Computed values

Cu2ZrSSeTe [P-1], neutral Se-on-Cu antisite (next to 1 Cu, 2 S, 2 Se and 2 Zr), 24-atom cell, from the pure elements by r²SCAN -> defect formation energy 1.9 eV
CdIn₄MgO₈ [R3m, #160], neutral vacant oxygen site (next to 3 In and 1 Mg), 28-atom cell, from the pure elements by HSE06 (remark: doubtful: it includes the strain energy of another functional's geometry) -> defect formation energy 4.5 eV
Y6UO12 [R-3], neutral Li interstitial, 38-atom cell, from the pure elements by GGA-PBEsol -> defect formation energy -1.2 eV
Ni₁₂P₅ [P1̄, #2], neutral native phosphorus interstitial, 34-atom cell, P-rich by SevenNet-l3i5 (machine-learned potential) -> defect formation energy 1.6 eV
Nb2Mo3 [R-3m], neutral B interstitial, 35-atom cell, Nb-rich by GAM (remark: doubtful: it includes the strain energy of another functional's geometry) -> defect formation energy 1.6 eV
AsScTe [P4/nmm, #129], neutral native scandium interstitial, 24-atom cell, from the pure elements by r2SCAN+SOC (remark: doubtful: it includes the strain energy of another functional's geometry) -> defect formation energy -0.1 eV
SrPd2InSi [P4/nmm], neutral Pd interstitial, 30-atom cell, from the pure elements by GGA-PBEsol -> defect formation energy 0.8 eV
As₂AuBaPt [P4/nmm, #129], neutral vacant gold site, 30-atom cell, from the pure elements by PET-OMat-S (machine-learned potential) -> defect formation energy 0.2 eV
Ge₆Ta₉V [Amm2, #38], neutral vacant tantalum site (next to 5 Ge, 8 Ta and 2 V), 32-atom cell, from the pure elements by r²SCAN -> defect formation energy 1.9 eV
Al₄TaTi [Cmcm, #63], neutral interstitial hydrogen atom, 36-atom cell, from the pure elements by r²SCAN -> defect formation energy 0.6 eV
B₂CrO₆Zn [R3̄, #148], neutral native oxygen interstitial, 40-atom cell, from the pure elements by r²SCAN -> defect formation energy 3.0 eV
Ca₂O₆PbZr [R3, #146], neutral lead antisite on the calcium site (site 1 of 2), 40-atom cell, from the pure elements by GGA-PBEsol -> defect formation energy 4.5 eV
LaFeSi3 [I4mm], neutral Fe interstitial, 25-atom cell, from the pure elements by GGA-PBEsol -> defect formation energy 0.5 eV
Nb₂STe₇W₂ [P3m1, #156], neutral native tellurium interstitial, 36-atom cell, from the pure elements by MACE-MPA-0 (machine-learned potential) (remark: doubtful: it includes the strain energy of another functional's geometry) -> defect formation energy 2.2 eV
AgMg₃Pt₁₂ [P4/mmm, #123], neutral vacant platinum site (site 2 of 5), 32-atom cell, from the pure elements by r²SCAN -> defect formation energy 1.2 eV
Mo₄S₂Se₃Te₃ [P1, #1], neutral vacant molybdenum site (next to 2 S, 1 Se and 3 Te), 24-atom cell, from the pure elements by LDA (remark: doubtful: it includes the strain energy of another functional's geometry) -> defect formation energy 4.1 eV
Pd4Cu5 [Immm], neutral Cu vacancy (next to 8 Cu and 4 Pd), 27-atom cell, Cu-rich by r2SCAN+D3(BJ) -> defect formation energy 1.4 eV
IrK₂O₄ [C2/m, #12], neutral vacant iridium site, 28-atom cell, from the pure elements by HSE06 (remark: doubtful: it includes the strain energy of another functional's geometry) -> defect formation energy 8.5 eV
In₆NP₅ [Pmm2, #25], neutral vacant phosphorus site (site 3 of 3), 24-atom cell, from the pure elements by SCAN+rVV10 (remark: doubtful: it includes the strain energy of another functional's geometry) -> defect formation energy 2.5 eV
TcSi [P213], neutral Si vacancy, 32-atom cell, Tc-rich by OFR2 (remark: doubtful: it includes the strain energy of another functional's geometry) -> defect formation energy 2.2 eV
ZrIrGa2 [Cmcm], neutral B interstitial, 32-atom cell, from the pure elements by LDA (remark: doubtful: it includes the strain energy of another functional's geometry) -> defect formation energy 1.1 eV
HfMg₂Rh₄Zr [P4/mmm, #123], neutral vacant rhodium site, 32-atom cell, from the pure elements by PET-OMat-S (machine-learned potential) -> defect formation energy 2.3 eV
ilmenite cadmium metastannate [R3̄, #148], neutral interstitial carbon atom, 40-atom cell, from the pure elements by SOGGA11 (remark: doubtful: it includes the strain energy of another functional's geometry) -> defect formation energy 5.5 eV
Sn5Si2Ge7 [R3m], neutral Ge vacancy (site 4 of 7), 42-atom cell, from the pure elements by GGA-PBEsol -> defect formation energy 0.7 eV
GaHfPdRu [I4̄m2, #119], neutral interstitial hydrogen atom, 32-atom cell, from the pure elements by r²SCAN -> defect formation energy 0.4 eV
AsK₂Pb₂Sb [P3m1, #156], neutral antimony antisite on the lead site (next to 3 Sb), 24-atom cell, from the pure elements by GGA-PBEsol (remark: doubtful) -> defect formation energy 0.2 eV
B₆NbTa₂ [P3̄1m, #162], neutral vacant tantalum site, 27-atom cell, from the pure elements by TPSS (remark: doubtful: it includes the strain energy of another functional's geometry) -> defect formation energy 1.3 eV
InNi₅Te [P4/mmm, #123], neutral nickel antisite on the tellurium site, 28-atom cell, from the pure elements by WC (remark: doubtful: it includes the strain energy of another functional's geometry) -> defect formation energy 1.6 eV
Au₂CaIn [Fm3̄m, #225], neutral gold antisite on the indium site, 32-atom cell, from the pure elements by r²SCAN -> defect formation energy 0.3 eV
O₅PRh [C2/c, #15], neutral vacant rhodium site, 28-atom cell, from the pure elements by MACE-MPA-0 (machine-learned potential) -> defect formation energy 7.1 eV
AsGa₂InSb₂ [Pm, #6], neutral vacant indium site (next to 1 As and 3 Sb), 24-atom cell, from the pure elements by r2SCAN+D3(BJ)-ATM (remark: doubtful) -> defect formation energy 2.3 eV
Al₈MgNi₄ [C2/m, #12], neutral nickel antisite on the aluminum site (14-fold site), 26-atom cell, from the pure elements by LDA (remark: doubtful: it includes the strain energy of another functional's geometry) -> defect formation energy 0.2 eV